formula & symmetry & theory & result \\
\hline
La6PdAg5 & Cmmm & r2SCAN meta-GGA & worst-axis ρ$_{0λ}$ 16.0 ×10⁻¹⁶ Ω m² \\
Mg$_{3}$RuY$_{4}$ & P4/mmm, tetragonal & r2SCAN meta-GGA & worst-axis ρ$_{0λ}$ 19.4 ×10⁻¹⁶ Ω m²; current spin polarisation P -3 % \\